Simulation summary

delafossite CuScO2 (space group R-3m), temperature: 300, grain: 20 by r2SCAN+U => r²SCAN+U Boltzmann transport lattice thermal conductivity κ_lat along [001] at room temperature 32.39 W/mK
Ta4Os2C (space group Fd-3m) by r2SCAN => G 117 GPa, elastic modulus 310 GPa
GdBiFe2O6 (space group Pm), (010) face by r2SCAN (remark: may be polar) => surface energy 0.82 J m-2
ordered WTe0.5S1.5 (space group R3m), temperature: 300 by r2SCAN+rVV10 => κL along the highest-κ direction at room temperature (r2SCAN, BTE) 41.41 W/mK, isotope-pure κph at room temperature, averaged over directions (BTE, r2SCAN) 29.96 W/mK, Γ_4ph/Γ_total of heat-carrying phonons at room temperature (r2SCAN, BTE) 1.8 %, phonon mean free path at 50% cumulative lattice thermal conductivity at room temperature (BTE, r2SCAN) 167.0 nm, κph,a (300 K, r2SCAN BTE) 41.41 W/mK, lattice contribution to the thermal conductivity along b at room temperature (Boltzmann transport, r2SCAN meta-GGA) 41.41 W/mK
KTl3Cu4O4 (space group Cm) by r2SCAN+U => theoretical density 7.07 g/cm³, decomposition energy ΔEd (compound minus competing phases) 7 meV per atom
WBO4 (space group I41/amd), temperature: 300, grain: 20 by Boltzmann equation in r2SCAN+U => mean phonon Γ/ω at room temperature (r2SCAN+U BTE) 0.64 %, coherence fraction κC/κL at room temperature (r2SCAN+U, BTE) 0.73 %
GaSbSe3 (space group R3m) by r2SCAN+rVV10 => net magnetic moment μ 0.00 μB per atom
Hf2TaN3 (space group P63/mmc) by r2SCAN => net magnetic moment μ 0.00 μB per atom
LiCuO2 (space group P21/c) by HSE06 => mean atomic volume 9.1 Å³ per atom
Nb2NiSe6 (space group C2/m) by r2SCAN+rVV10 => net magnetic moment μ 0.00 μB per atom
Ta3Nb (space group Pm-3n), (211) surface by r2SCAN => work function φ 4.02 eV
MgZr2H6 (space group R-3m) by PBEsol => calculated energy band gap 0.00 eV
LiCuSb2Te4 (space group R3m), (11-20) face by r2SCAN => surface energy 0.25 J m-2
ζ-divanadium pentoxide, temperature: 300 by Boltzmann equation in r2SCAN+U => mean relative phonon linewidth at room temperature (r2SCAN+U) 2.5 %, coherence fraction κC/κL at room temperature (r2SCAN+U, BTE) 9.82 %
yttrium oxyselenide (space group P-3m1), temperature: 300 by HSE06 => HSE06 BTE lattice thermal conductivity κL in the best-conducting direction at room temperature 14.75 W/mK, average isotopically pure lattice thermal conductivity at room temperature (BTE, HSE06) 14.71 W/mK, Γ_4ph/Γ_total of heat-carrying modes (300 K, BTE, HSE06) 5.1 %, mean free path above which phonons carry half of the heat at room temperature (Boltzmann transport, HSE06) 36.9 nm, lattice contribution to the a-axis thermal conductivity at room temperature (HSE06 + BTE) 14.75 W/mK, lattice thermal conductivity along the b axis at room temperature from the Boltzmann transport equation with HSE06 14.75 W/mK
Lu3As2Se (space group Immm) by r2SCAN+rVV10 => K0 91 GPa
WRu (space group P4/mmm) by r2SCAN => net magnetic moment μ 0.00 μB per atom
Sc3MnC4 (space group Immm) by r2SCAN => heat of formation -0.55 eV atom⁻¹
Pd2CuSn4 (space group R-3m) by r2SCAN => heat of formation -0.26 eV atom⁻¹
SiCF8 (space group P-43m) by HSE06 => calculated minimum direct band gap 10.55 eV
Fe5CoB2 (space group I-4m2) by r2SCAN => heat of formation -0.21 eV atom⁻¹
CuAgP4 (space group P21), temperature: 600, bands: hse06, carriers: holes, doping: 19 by phonons at Γ and the response to a field (r2SCAN) => εs (AMSET input) 14.3, ħω_po 15 meV
ordered K0.75Na0.25TaO3 (space group R3m) by r2SCAN => mean atomic volume 12.6 Å³ per atom
half-Heusler HfCoBi (space group F-43m) by r2SCAN+rVV10 => mean atomic volume 19.1 Å³ per atom
KNaSn2Sb2 (space group P3m1) by HSE06 => calculated minimum direct band gap 0.72 eV
super-Cmcm indium monoantimonide by Eliashberg theory (on r2SCAN's linear response, with PBEsol's spin-orbit correction) => ξ0 (clean limit, r2SCAN + any SOC correction) 180 nm, λep⟨(ħω)²⟩ in r²SCAN, including any correction for spin–orbit coupling 75 meV², Allen-Dynes logarithmic average frequency ωln (r2SCAN, any SOC correction included) 6.9 meV
Cs4CdBi2 (space group R-3m) by r2SCAN => theoretical density 4.29 g/cm³, decomposition energy ΔEd (compound minus competing phases) -53 meV per atom, cohesive energy per atom 1.72 eV atom⁻¹
lead metastannate (space group R3c) by r2SCAN+rVV10 => heat of formation -1.65 eV atom⁻¹
MgNb6O16 (space group P-1) by PBEsol => mean atomic volume 12.0 Å³ per atom
Ac8Sn4O3 (space group Pmm2) by r2SCAN => theoretical density 8.16 g/cm³, decomposition energy ΔEd (compound minus competing phases) 25 meV per atom, cohesive energy per atom 5.04 eV atom⁻¹, D(EF) 0.31 per eV per atom
Heusler alloy Ru2TiGe, (100) face by r2SCAN => work function φ 3.49 eV
Li2AuAlSb2 (space group Pna21) by HSE06 => calculated energy band gap 0.74 eV